First-principles data

| crystal | space group | functional | result |
|---|---|---|---|
| C18H16Cl2N2O2 | P-1 | r2SCAN+rVV10 | average C Bader charge 0.17 e; average H Bader charge 0.17 e; average O Bader charge -1.27 e; average N Bader charge -1.34 e; average Cl Bader charge -0.26 e |
| Sn2InAu | Cmcm | DFT (r2SCAN) | average Au Bader charge -0.99 e; average In Bader charge 0.32 e; average Sn Bader charge 0.33 e |
| NaHfO5As | C2/c | DFT (r2SCAN) | average Na Bader charge 0.90 e; average Hf Bader charge 2.76 e; average As Bader charge 2.87 e; average O Bader charge -1.31 e |
| lithium boronitride | I4_1/amd | DFT (r2SCAN) | average Li Bader charge 0.88 e; average B Bader charge 2.10 e; average N Bader charge -2.37 e |
| CeCm3(PO4)4 | Cm | r2SCAN+U | average Ce Bader charge 2.28 e; average Bader charge of Cm 2.26 e; average P Bader charge 3.88 e; average O Bader charge -1.54 e |
| In2AgPo3I | Cm | r2SCAN+rVV10 | average Ag Bader charge 0.11 e; average In Bader charge 0.69 e; average Po Bader charge -0.35 e; average I Bader charge -0.43 e |
| Ta4LaO12 | Im-3m | DFT (r2SCAN) | average La Bader charge 2.20 e; average Ta Bader charge 3.09 e; average O Bader charge -1.21 e |
| PuPb3Na2Se6 | C2/m | r2SCAN+rVV10 | average Na Bader charge 0.85 e; average Pb Bader charge 0.97 e; average Pu Bader charge 1.80 e; average Se Bader charge -1.07 e |